Ba4GaGe7 (P-6m2, no. 187) by DFT-r2SCAN => formation energy -0.55 eV per atom
CuMnNiGeO6 (R3, no. 146) by PBEsol+DMFT (remark: not the ground state) => largest lasting moment of a d shell in the paramagnet 2.980 μB, largest instantaneous moment of a d shell 3.162 μB
ZrSeTe, I atom occupying a Se lattice site (I_Se) in a sheet, 1 in every 12 substituted by DFT-HSE06 (remark: doubtful: the k-mesh, or the interpolation on it, may be too coarse) => work function 4.90 eV
ScCo6Ge6 (10-11) (P6/mmm, no. 191), 7.5 Å thick film by DFT (LDA) => work function 4.88 eV
ScZr4Zn5 (P4/mmm), neutral Zr-on-Sc antisite, 40-atom cell by DFT-r2SCAN => mean outward shift of the defect site's first shell of neighbours 0.019 Å, largest shift of a host atom 0.023 Å
InBi3Te4 (I4/mmm, no. 139), neutral missing Te atom (V_Te) (next to 4 Bi and 2 In), pure-element reservoirs, 40-atom supercell by DFT (LDA) (remark: doubtful: it includes the strain energy of another functional's geometry) => formation energy 1.04 eV
HfMn5O6 (P-6, no. 174) by DFT-r2SCAN (remark: not the ground state) => density 6.429 g/cm³, mean distance to the nearest neighbour 2.097 Å, lattice constant a 5.296 Å, lattice constant c 5.840 Å, mean distance from Hf to its 3 nearest neighbours 2.151 Å, mean distance from Mn to its 3 nearest neighbours 2.147 Å
V3W6Cr2 (C2/m, no. 12) by PET-OMat-S (machine-learned potential) => bulk modulus 254 GPa